With LAK on r2SCAN geometries, we obtain for an In atom (bonded to 5 O; 2.56 Å from the defect) at interstitial H (charge -1; as a hydroxyl; nearest metals Ga at 2.3 Å, In at 2.4 Å, In at 2.6 Å, Zn at 2.7 Å and In at 2.7 Å) in amorphous InGaZnO_x (In/Ga/Zn molar ratio 4/1/1) (remark: such values missed their lab check, which had only other elements; a learned potential made the glass; metals trap two of the electrons, and in HSE06 such forms are almost never as stable as charge +1) a nuclear quadrupole interaction constant C_Q(¹¹⁵In) of -309 MHz. Calculations on a Ga atom (with a share of the trapped electrons; neighbours O at 1.84, 1.87 and 2.29 Å; nearest metal Ga at 2.48 Å; 1.45 Å from the defect) at an O vacancy (charge 0; the missing O was bonded to 1 In and 2 Ga; nearest metals Ga at 1.4 Å, Ga at 1.7 Å, In at 2.3 Å, Ga at 3.5 Å and Zn at 3.6 Å) in amorphous In-Ga-Zn oxide (In:Ga:Zn = 2:3:1) with LAK on r2SCAN geometries (remark: such values missed their lab check; a learned potential made the glass) yield a C_Q (e²qQ/h) of ⁷¹Ga of 40.8 MHz and an EFG tensor asymmetry of 0.45.